DFT results

CCSD(T)//ωB97X-D3(BJ) run on gas-phase SiClBrI2 fragmenting into SiClI2 and atomic bromine (remark: not checked against measurements) finished: bond dissociation energy at 0 K = 3.65 eV
r2SCAN on r2SCAN+rVV10 geometries run on amorphous Si:H at 10 at.% H concentration (cell composition H12Si108), one H2O molecule, bottleneck of one simulation cell, 8-membered Si ring, centred 1.77 Å from the closest atom of the pristine glass, closest contact O···Si 1.91 Å (remark: not checked against measurements; a learned potential made the glass; bonds of the glass change; for the intact gas, which may also react with the glass; a lower path may be missing) finished: barrier to permeation (highest point of the easiest path through the glass, relative to the free gas) = 2.83 eV, barrier to diffusion (highest point of the easiest path through the glass, relative to the lowest site) = 3.25 eV
HSE06 ΔSCF on r2SCAN+rVV10 geometries run on clean (010) surface of β-Ga2O3, C atom (in C5HF6O2; bonded to 3 F and C; C-F 1.33 to 1.35 Å, C-C 1.56 Å) of reacted hexafluoroacetylacetone (enol) (split into C5HF6O2 (on Ga and O) and H (on O)), at a coverage of 0.73/nm² (remark: its lab check passed, but had no case like this; the surface is metastable, as it has a lower form; other products may be lower) finished: core-level C 1s binding energy (from the vacuum level of the adsorbate-free surface, calibrated to one measured line) = 297.68 eV
PBEsol ΔSCF on HSE06 geometries run on a-SiO2/a-InGaZnO4 stack (model 2), In atom (bonded to 5 O at 2.08 to 2.33 Å; 3.6 Å into the amorphous InGaZnO4 from the interface) in a stack (remark: atoms' shifts narrowly missed their lab check; one small model of the interface) finished: core-level In 3d binding-energy shift (relative to the mean line inside the amorphous InGaZnO4) = 0.21 eV, initial-state part of the In 3d shift (relative to the mean line inside the amorphous InGaZnO4) = 0.21 eV, final-state (screening) part of the In 3d shift (relative to the mean line inside the amorphous InGaZnO4) = 0.00 eV
DFT-PBEsol run on interstitially dissolved O at the 53° asymmetric (12 -10 -2 3)/(-4 -6 10 13) grain boundary of hcp Ru, MLFF-screened site, rank 118 out of 161 counting from the most stable, areal solute concentration 0.77 atoms/nm² (remark: not checked against measurements) finished: segregation energy from its most stable site in bulk Ru (negative if bound) = -0.45 eV
DFT (LDA) run on zinc blende AlN with compensating cation and N vacancies on 4.17% and 4.17% of their respective sites, unstrained Al46N46 supercell (remark: the same calculation in HSE06 missed its lab check) finished: calculated band gap (counting any defect levels) = 0.6 eV
transition-state theory on CCSD(T)//PBE0-D3(BJ) run on gas-phase reaction SiPh(OMe)3 + NH3 → Si(NH2)(OMe)3 + C6H6 (remark: not checked against measurements; the barrier from the reactants' complex may be much higher) finished: log10 of the rate per molecule in s⁻¹ under 100 Pa of the co-reactant (200 °C) = -19.7, log10 of the rate per molecule in s⁻¹ under 100 Pa of the co-reactant (300 °C) = -15.9, log10 of the rate per molecule in s⁻¹ under 100 Pa of the co-reactant (400 °C) = -13.2
transition-state theory on r2SCAN+rVV10 run on clean Si0.25Ge0.75(001)-(2×1) strained to Si (−3.0%), reaction AsH3(g) → AsH2* + H* (dissociative adsorption) at the two atoms of one dimer (bare Si and bare Si), surface supercell of 2.36 nm² (remark: this method missed its lab check on barriers; one random arrangement of the alloy) finished: log10 of the rate of crossing the barrier in s⁻¹ (from the gas at 1 Torr, per free site, 400 °C) = 4.6, log10 of the rate of crossing the barrier in s⁻¹ (from the gas at 1 Torr, per free site, 500 °C) = 4.3, log10 of the rate constant of crossing the barrier in s⁻¹ (from the adsorbed state, 300 °C) = 8.0, log10 of the rate constant of crossing the barrier in s⁻¹ (from the adsorbed state, 400 °C) = 8.7, log10 of the rate constant of crossing the barrier in s⁻¹ (from the adsorbed state, 500 °C) = 9.2
r2SCAN ΔSCF on r2SCAN+rVV10 geometries run on bare monoclinic HfO2(-111), F atom (bonded to 2 Hf of the surface) of the adsorbed product of the step MoF6 → MoF5* + F*, coverage 0.76 per nm² (remark: its lab check passed, but had no case like this; the product may have lower forms) finished: core-level F 1s binding energy (from the vacuum level of the adsorbate-free surface, calibrated to one measured line) = 690.28 eV
scalar-relativistic MP2 run on neutral K atom interacting with a neutral In atom in vacuum, lowest-lying state found, measured from the free-atom dissociation limit (remark: not checked against measurements) finished: interaction energy (2.2 Å apart) = 2.310 eV, interaction energy (2.4 Å apart) = 1.091 eV, interaction energy (2.6 Å apart) = 0.449 eV, interaction energy (2.8 Å apart) = -0.016 eV, interaction energy (3 Å apart) = -0.288 eV
r2SCAN-D4//ωB97X-D3(BJ) run on gas-phase abstraction Rh(C2H4)2(acac) + CH3 → Rh(CH3C(O)CHC(CH2)O)(C2H4)2 + CH4, acac: acetylacetonate (remark: the same calculation in ωB97M-V missed its lab check on activation energies) finished: activation enthalpy at 298 K (from separated reactants, doublet path) = 21.6 kJ/mol
DFT-PBEsol run on NiH in Fm-3m, geometry optimized at the r²SCAN level finished: ballistic conductance per area (across the (001) plane) = 1.10 ×10¹⁵ S/m², ballistic conductance per area (across the (110) plane) = 1.08 ×10¹⁵ S/m², ballistic conductance per area (across the (111) plane) = 1.03 ×10¹⁵ S/m²
ωB97M(2) with measured sublimation enthalpies and rev-vdW-DF2's formation energy of the solid run on reaction Ru(CO)4(g) + 2 [Al(CH3)2Cl]2(g) → RuAl2(s) + 2 Al(CH3)Cl2(g) + 4 CO(g) + 6 CH3(g) (remark: the same calculation in ωB97M-V missed its lab check) finished: reaction enthalpy at 298 K = 12.39 eV
transition-state theory on rev-vdW-DF2//r2SCAN+rVV10 run on hydroxylated monoclinic ZrO2(-111) with 4.5 bridging OH nm⁻², MoO2Cl2 adsorbed on a full inhibitor layer of butanal (bound by butanal + H* → C4H9O*; 3.0 per nm²), supercell area of 1.33 nm² (remark: not checked against measurements; it binds more strongly between the inhibitors; rates may be too high at low temperature; with estimated vibrations) finished: Arrhenius activation energy of molecular desorption (400 °C) = 1.06 eV, log10 of the rate constant of molecular desorption in s⁻¹ (250 °C) = 8.4, log10 of the rate constant of molecular desorption in s⁻¹ (400 °C) = 10.7, log10 of the rate constant of molecular desorption in s⁻¹ (550 °C) = 12.1
RPBE run on Mo in Im-3m, sheared along [-1-11] on (112), cell otherwise free to relax (remark: not checked against measurements) finished: engineering shear strain at the peak stress = 17.5 %
hybrid DFT (HSE06) run on substitutional W on an In site near the amorphous Al2O3/amorphous In3GaZn2O8 interface, distance from interface 1 into the amorphous In3GaZn2O8: 2.5 Å (remark: one site in one model; one charge is only metastable; the glass itself may hold the carrier; this method missed its lab check) finished: transition level above valence band of amorphous In3GaZn2O8 (+3/+2) = 2.48 eV
DFT (r2SCAN) run on amorphous InGaZnO4 (cooled at 3 K/ps), Zn atom (bonded to 5 O; 3.21 Å from the defect) at an O vacancy (charge +2; the missing O was bonded to 2 Ga and 1 Zn; nearest metals Ga at 1.9 Å, Zn at 1.9 Å, Ga at 2.0 Å, Zn at 3.2 Å and Zn at 3.3 Å) (remark: such values missed their lab check; a learned potential made the glass) finished: quadrupole coupling C_Q of ⁶⁷Zn = 19.0 MHz, field-gradient asymmetry η = 0.17
r2SCAN-D4/SMD//B3LYP-D4 with 12 explicit outer waters run on reaction [In(NO3)(H2O)5]²⁺ + NO3⁻ ⇌ [In(NO3)2(H2O)4]⁺ + H2O in aqueous solution, ligand, in any protonation state: nitrate (remark: the same calculation in ωB97M-V/SMD missed its lab check; the method's mean absolute error on like measurements is 1.9 log units) finished: log10 of the binding constant at 25 °C = 2.5
DFT-PBEsol run on hydroxylated α-Al2O3(0001) (15.3 bridging OH/nm²), band of the bend of OH bonded to two Al and Hf (the 2nd highest in wavenumber of 3 such; one mode per cell) at the reacting site after the step O-H* + Hf(MeCp)2Me(OMe) → O-Hf(MeCp)2(OMe)* + CH4, simulation cell of 1.4 nm² (remark: such values missed their lab check in r2SCAN+rVV10; the product may have lower forms) finished: harmonic wavenumber = 1064 cm-1
r2SCAN on r2SCAN+rVV10 geometries run on pristine Cu(111), C atom (bonded to H and 2 C; one of 4 alike) of intact adsorbed MgCp2, at a coverage of 1.14/nm² (remark: partly dissociated, with a bond stretched by over 18%; at best metastable, as a reacted form is lower) finished: Bader charge of C (ground state) = -0.09 e, Bader charge of C (with the core hole, counting its charge) = -1.24 e, adsorbate's gain of Bader electrons with the core hole (which overstates the charge transfer) = 0.57, range of the initial-state C 1s shifts over the like atoms (highest less lowest) = 0.05 eV
PBEsol + dilute-defect thermodynamics with r2SCAN vibrations run on Rh2Si in Pnma, Rh vacancy defect (v_Rh), Wyckoff multiplicity 4, site symmetry .m., lowest-energy configuration found (remark: the same calculation in r2SCAN missed its lab check on diffusion in compounds) finished: log10 of the equilibrium concentration per lattice site at 400 °C (stoichiometric crystal) = -11.6, log10 of the equilibrium concentration per lattice site at 400 °C (0.2 at.% excess Rh) = -14.5, log10 of the equilibrium concentration per lattice site at 400 °C (0.2 at.% excess Si) = -6.7
r2SCAN ΔSCF run on amorphous In-Ga-Zn oxide (In:Ga:Zn = 5:1:6), Ga atom (neighbours O at 1.81, 1.82 and 1.84 Å; H at 1.67 Å; nearest metal In at 3.12 Å; 1.66 Å from the defect) at an O vacancy holding two H (charge +2; as one H on metal and a hydroxyl; the missing O was bonded to 2 In and 1 Ga; nearest metals Ga at 1.7 Å, In at 2.1 Å, Zn at 3.2 Å, In at 3.3 Å and Zn at 3.4 Å) (remark: not checked against measurements; a learned potential made the glass; without the cell's charged background, about 0.2 eV higher per unit of positive charge) finished: core-level Ga 2p binding-energy shift (relative to its element's mean in the defect-free film) = 0.37 eV
harmonic transition-state theory on RPBE//rev-vdW-DF2 run on reaction Ni(dmap)2* + O* → Ni(CH3N(CH2)CH2CH(CH3)O)(dmap)* + OH* on Ni(111), dmap: 1-dimethylamino-2-propoxide finished: log10 of the forward rate constant in s⁻¹ (200 °C, per site at unit coverages) = -3.5, log10 of the forward rate constant in s⁻¹ (300 °C, per site at unit coverages) = -0.7, log10 of the forward rate constant in s⁻¹ (400 °C, per site at unit coverages) = 1.3, log10 of the backward rate constant in s⁻¹ (300 °C, per site at unit coverages) = 2.2
HISS run on H_i close to the Si(110)–SiO2 boundary, 2.2 Å into Si from interface 1, 2 Si bonds at q = +1, 1 Si bonds at q = -1 (remark: one site in one model; the same calculation in HSE06 missed its lab check) finished: effective correlation energy U (charge 0) = -0.57 eV
r2SCAN+rVV10 run on O dangling bond (backed by one Hf) with added H near the interface of amorphous HfO2 on monolayer WSe2, distance from interface 1 into the amorphous HfO2: 1.3 Å (remark: one site in one model; shallow levels aren't counted; a lower structure may be missing) finished: stable charge across the gap of monolayer WSe2 = 0.00 e
DFT (r2SCAN) run on amorphous InYO_x with In/Y = 5/1 (atomic ratio) (remark: a learned potential made the glass; not checked against measurements; sensitive to soft modes) finished: ionic part of the static dielectric constant = 12.0
PBEsol on HSE06 geometries run on 4H-SiC in P63mc, vacancy of Si next to interstitial F, 4H polytype, charge 0, spin 3/2, on the hexagonal site of Si, about Cs symmetry (remark: a state with opposed spins is lower; not HSE06's ground state) finished: net spin on all the C atoms = 2.60 electrons, net spin on all the F atoms = 0.14 electrons, net spin on all the Si atoms = 0.26 electrons
HSE06 on r2SCAN geometries run on one Ga interstitial in hydrogenated amorphous silicon carbide, a-SiC:H, at 42% H, average of the lowest-energy sites of the cells (remark: not checked against measurements; the glass is a bond-switching model) finished: transition level above valence band (+1/0) = 1.70 eV
RPBE ΔSCF on r2SCAN+rVV10 geometries run on pristine W(110), O atom (bonded to H and C, and to W of the surface) of intact adsorbed MeOH, at a coverage of 0.88/nm² (remark: not checked against measurements) finished: core-level O 1s binding-energy shift (relative to O bonded to H and C in gaseous MeOH, after adding the adsorbate-free surface's work function) = -0.86 eV
DD-PBE0 on r2SCAN geometries run on excess Cu atom in non-crystalline HfO2, average of the lowest-energy sites of the cells (remark: not checked against measurements; a learned potential made the glass) finished: transition level above valence band (+2/+1) = 2.52 eV
scalar-relativistic r2SCAN run on an isolated pair of neutral S and Pt atoms, lowest electronic state found, classical scattering by the repulsive part of the potential, by centre-of-mass energy (remark: not checked against measurements) finished: momentum-transfer cross section (at 100 eV) = 3.96 Å², momentum-transfer cross section (at 300 eV) = 2.56 Å², momentum-transfer cross section (at 1000 eV) = 1.39 Å², momentum-transfer cross section (at 3000 eV) = 0.712 Å²
r2SCAN on r2SCAN+rVV10 geometries run on distorted form of the adsorbate-free c-TaN(100) surface, surface Ta atom (bonded to 5 N, and to Cl of the adsorbate; 0.6 Å below the adsorbate-free surface's top heavy atom; one of 3 alike) beside reacted SiHCl3 (split into Cl2HSi (on Ta) and Cl (on Ta)), at a coverage of 0.65/nm² (remark: the thin slab distorts; the surface is metastable, as it has a lower form; other products may be lower) finished: Bader charge of Ta (ground state) = 1.90 e, Bader charge of Ta (with the core hole, counting its charge) = 1.40 e, range of the initial-state Ta 4f7/2 shifts over the like atoms (highest less lowest) = 0.08 eV